Computed values

- AgAu3GeSb3 [Pm-3m]: rMS-RPBEl (remark: doubtful: it includes the strain energy of another functional's geometry) formation energy referenced to the Pm$\bar{3}$m phases of Au$_4$GeSb$_3$ and Ag$_4$GeSb$_3$ 3.873 meV atom⁻¹